First-principles data

InGaZnO$_{4}$ (amorphous), Ga atom (bonded to 4 O at 1.79 to 1.94 Å), pristine, quenched model 5 by DFT (r2SCAN) (remark: such values missed their lab check; a learned potential made the glass) => gallium-71 quadrupolar coupling C_Q 24.9 MHz, electric field gradient asymmetry parameter 0.84
amorphous HfO2, reaction Hf-O + HCl → Hf-Cl + H-O of one molecule with one Hf-O bond, at one 2.1 Å bond picked as typical, with the attacked Hf bonded to 7 O, and the leaving O to 3 Hf at angles of 110° and 118° to the bond by r2SCAN+rVV10 (remark: a learned potential made the glass; other bonds change too; the molecule falls apart with no barrier; the attacked bond doesn't fully break) => change in zero-point energy on reaction (from the free molecule and the empty glass) 0.17 eV
h-BN, Au in an interstitial position (Au$_\text{i}$) by r2SCAN+rVV10 with HSE06 band edges (remark: a lower state may be missing) => upper limit of the stable charge-state range 1 e, lowest charge state that is stable -1 e
all-amorphous Al$_{2}$O$_{3}$-on-InGaZnO$_{4}$ stack, model's only O atom bonded to two Al, one In and one Zn in the amorphous Al2O3 in a stack by PBEsol on HSE06 geometries (remark: atoms' shifts narrowly missed their lab check; one small model of the interface; the band offset between the layers probably has the wrong sign) => initial-state O 1s core-level shift relative to the mean line inside amorphous InGaZnO$_{4}$ 0.05 eV
LaPtIn (P-62m), r2SCAN structure by PBEsol + Boltzmann transport with a constant mean free path (remark: the same calculation in r2SCAN missed its lab check) => effective carrier density derived from the magnitude of the averaged Hall coefficient at 295 K 2.73 ×10²² cm⁻³, Hall mobility at 295 K divided by the mean free path in nm 1.20 cm² V⁻¹ s⁻¹
the reaction SiClF3* → SiF3* + Cl* on Ni/Si-terminated NiSi(111) by harmonic transition-state theory on RPBE//rev-vdW-DF2 (remark: the reactant is unbound in this method, so this means little) => log10 of the rate constant of the forward reaction in s⁻¹ at 200 °C 4.8, log10 of the rate constant of the forward reaction in s⁻¹ at 300 °C 6.0, log10 of the rate constant of the forward reaction in s⁻¹ at 400 °C 6.9
amorphous Al$_{2}$O$_{3}$ with 7.2 OH/nm², reaction O-H* + MoCl5 → O-MoCl4* + HCl at a full inhibitor layer of 1,2,4-triazole (bound by triazole + OH* → C2H2N3* + H2O; 2.7 per nm²), cell footprint 1.11 nm², gas pressure set to 10 Pa by transition-state theory on HSE06-D3(BJ)//r2SCAN+rVV10 (remark: not checked against measurements; one patch of a glass that a learned potential made; the slab has a lower form; with estimated vibrations) => log10(r$_{net}$ / s⁻¹) per site at 250 °C, competing reactions neglected 1.2, log10(r$_{net}$ / s⁻¹) per site at 400 °C, competing reactions neglected 3.1, log10(r$_{net}$ / s⁻¹) per site at 550 °C, competing reactions neglected 2.5
reaction IrH(PF3)4(g) + Al(C2H5)3(g) → IrAl(s) + 4 PF3(g) + 3 C2H4(g) + 2 H2(g) by CCSD(T) with measured sublimation enthalpies and rev-vdW-DF2's formation energy of the solid => ΔH$_{r}$ at 298 K 3.01 eV
Pca2_1 ZrO$_{2}$ (101) slab in vacuum (8 cation layers), unpassivated film, in-plane lattice biaxially strained by +1.5%, c is the polar axis by r2SCAN+rVV10 (remark: not checked against measurements; it may have no barrier to the lower form; only metastable) => mean nearest-neighbor cation–anion distance in cation layer 7 from the polarization's positive face 2.113 Å, mean nearest-neighbor cation–anion distance in cation layer 8 from the polarization's positive face 2.075 Å
formation of the Si(NH$_{2}$)$_{3}$⁺/H⁻ ion pair in electron collisions with free SiH(NH$_{2}$)$_{3}$ molecules by PBE0-D3(BJ)//ωB97X-D3(BJ) (remark: not checked against measurements) => E$_{th}$ (thermochemical, 0 K) 8.66 eV
amorphous mixed oxide of indium, gallium and zinc in the atomic proportions 2:1:1, In atom (bonded to 6 O; 3.76 Å from the defect) at an O vacancy (charge +2; the missing O was bonded to 1 In, 1 Ga and 1 Zn; nearest metals Ga at 2.1 Å, Zn at 2.1 Å, In at 2.3 Å, In at 3.7 Å and In at 3.8 Å) by HSE06 on r2SCAN geometries (remark: such values missed their lab check, which had only other elements; a learned potential made the glass; the sign means little, as η is near 1) => ¹¹⁵In C_Q 92 MHz
decomposition of adsorbed CH$_{3}$C(C)CH to adsorbed CH$_{3}$CC and adsorbed CH on the Mo(110) surface by optB88-vdW//rev-vdW-DF2 (remark: the same calculation in rev-vdW-DF2 missed its lab check) => transition-state energy relative to the adsorbed reactant 0.50 eV